When hexagonal Hf2Ti2Al3 (No. 191) (+3% uniaxial strain along [1-100], other dimensions held) is calculated with HSE, the density of states within about 0.2 eV of the Fermi level is 0.310 states/eV per atom.
We ran GGA-PBEsol on Al4SiO4 (Cmc21) and found that its onset of strong absorption (10 per μm) is 3.520 eV, its reflectance at 589 nm is 15.56 %, its refractive index at 589 nm is 2.303, its extinction coefficient at 589 nm is 0.000, its refractive index at 193 nm is 1.296 and its extinction coefficient at 193 nm is 1.101.
We ran r²SCAN on orthorhombic La3ScTi5Ga6 (No. 22) and found that its density of states within about 0.4 eV of the Fermi level is 0.853 states/eV per atom, its spin polarisation near the Fermi level is 11.82 % and its largest spin moment on one atom is 0.900 μB.
We ran HSE on trigonal yttrium sesquiselenide (No. 164) (+1.5% shear strain between [1-100] and [0001]) and found that its computed band gap is 1.81 eV.
When HfTa3Nb2Ru6 (P4mm) is calculated with r²SCAN, the density of states within about 0.4 eV of the Fermi level is 0.777 states/eV per atom, the shear modulus (Hill average) is 84.99 GPa, the Young's modulus (Hill average) is 228.1 GPa, the elastic constant C11 is 394.4 GPa, the elastic constant C12 is 147.6 GPa and the elastic constant C13 is 187.6 GPa.
We ran r²SCAN on tetragonal Sc3TiPd4 (No. 139) (-1% biaxial strain in the (001) plane) and found that its volume is 17.3 Å³ per atom.
When InAl4P4As (R3m) (on the lattice of GaAl4P4As) is calculated with r²SCAN, the computed smallest direct gap is 2.611 eV.
When ZnAsP (R3m) is calculated with r²SCAN, the energy of formation is 0.21 eV per atom.